DFT results

| crystal | space group | case | theory | remark | result |
|---|---|---|---|---|---|
| Ga2CuPd3 | P4/mmm, no. 123 | - | LAK | - | atomic volume 15 Å^3/atom |
| CsKPF6 | P3m1 | - | HSE | - | atomic volume 19 Å^3/atom |
| SnCdNa2Se3S | P1, no. 1 | - | LDA | - | electron effective mass 0.21 m_e |
| Co4Ag3Si4 | I-43m, no. 217 | - | HSE | - | density of electronic states g(E) within roughly 0.4 eV on either side of the Fermi level 0.242 states/eV per atom |
| LuBrI2 | P21/m, no. 11 | - | r²SCAN | - | computed direct band gap 3.026 eV |
| GaSeBr | P21/m, no. 11 | at the lattice parameters of GaSeCl | SevenNet-0+D3(BJ) (machine-learned potential) | doubtful: it relaxed to a cell whose proportions differ from the given one's by over 8% | lowest Γ-point phonon frequency excluding acoustic modes (imaginary reported as negative) 45.85 1/cm |
| KBrCl2 | R-3m, no. 166 | - | vdW-DF-cx | - | E_form -1.3 eV per atom |
| Cu2ScYTe4 | P2/m, no. 10 | - | AM05 | doubtful: it includes the strain energy of another functional's geometry | E_form -0.8 eV per atom |
| NiCuY2 | P4/mmm, no. 123 | - | GGA-PBEsol | - | atomic volume 19 Å^3/atom |
| In2AsN | P4/mmm, no. 123 | pressurized to 6 GPa | HSE | without LO-TO splitting | highest optical phonon frequency at Γ 284 1/cm |
| LuHCl | R-3m | - | r2SCAN+D3(BJ) | - | atomic volume 17 Å^3/atom |
| CdPbSnSe2Te | Imm2 | - | HSE12s | - | atomic volume 28 Å^3/atom |
| CdScKF6 | P312, no. 149 | - | GGA-PBEsol | doubtful | harmonic average of the effective mass of holes over crystal directions 7.101 m_e |
| Sn3HgS2Te2 | Cm, no. 8 | - | HSE | - | density of electronic states g(E) within roughly 0.4 eV on either side of the Fermi level 0.082 states/eV per atom |
| Sc6YInO12 | R-3 | - | rVV10 | doubtful: it includes the strain energy of another functional's geometry | E_form -3.5 eV per atom |
| chalcopyrite CuBSe2 | - | - | PBE0 | - | atomic volume 17 Å^3/atom |
| In2Ti6O | Fm-3m, no. 225 | - | PBEsol+DMFT | - | largest long-lived d-shell local moment in the paramagnetic state 0.182 Bohr magnetons; instantaneous d-shell moment (maximum over sites) 1.665 Bohr magnetons |
| PtRb2H4 | I4/mmm, no. 139 | - | HSE | - | computed direct band gap 3.708 eV |
| Li2BaCdSb2 | C2/m | - | GGA-PBEsol | without LO-TO splitting | highest optical phonon frequency at Γ 339 1/cm |
| Ga2Te2BrI | Cm, no. 8 | - | rVV10 | - | harmonic average of the effective mass of holes over crystal directions 0.320 m_e; G_H 8.72 GPa; E_Hill 22.58 GPa; VRH Poisson's ratio 0.294 |
| PbGe9 | I-4m2 | - | r2SCAN+rVV10 | - | atomic volume 24 Å^3/atom |
| Nb2Ca4O9 | P63/m, no. 176 | - | r²SCAN | without LO-TO splitting | highest optical phonon frequency at Γ 811 1/cm |
| Sr4Se2BrCl3 | Cm | - | r²SCAN | - | ρ 3.658 g/cm^3; mean nearest-neighbor separation 2.963 Å; a-axis lattice constant 19.45 Å; unit cell dimension b 4.521 Å; unit-cell parameter c 7.833 Å; lattice angle β of the conventional cell 113.7 ° |
| BeZnCd2SeTe3 | Amm2 | - | HSE | - | computed E_gap 1.6 eV |